Crystal	Space group	System	Theory	Result
GaAsO₄	C222₁	-	r2SCAN meta-GGA	centroid of the Ga-projected phonon DOS 246 cm⁻¹; centroid of the As-projected phonon DOS 334 cm⁻¹; centroid of the O-projected phonon DOS 483 cm⁻¹
InS	R3m	300 K	r2SCAN+rVV10	v_median of heat carriers along the axis of largest κ 1.5 km/s; median τph (heat carriers, highest-κ direction) 38 ps